Calculated properties

Si (silicon), B on a lattice site (BSi), net charge -1 e / HSE06 (partly with r2SCAN force constants) + T-matrix (remark: not checked against measurements) / ν<sub>res</sub> for phonon scattering: 7.0 THz
4H-SiC (space group P63mc), Zn on C's site, 4H polytype, hexagonal (h) C site, neutral, 2 unpaired electrons / HSE06 (partly with r2SCAN force constants) + T-matrix (remark: not checked against measurements; leaves out scattering by the defect's spin or reorientation; from a small supercell, whose images affect the defect strongly) / ν<sub>res</sub> for phonon scattering: 3.9 THz
GaAs (gallium arsenide), Cl-on-As substitution (ClAs), neutral, Cl relaxed off-center / HSE06 (partly with r2SCAN force constants) + T-matrix (remark: not checked against measurements; rough, as an atom is too loosely held to be harmonic) / ν<sub>res</sub> for phonon scattering: 0.96 THz
GaN (gallium nitride), Cl-on-N substitution (ClN), net charge +2 e / HSE06 (partly with r2SCAN force constants) + T-matrix (remark: not checked against measurements; the defect's scattering is probably a little low; a weak resonance can come from the cell's size) / ν<sub>res</sub> for phonon scattering: 3.3 THz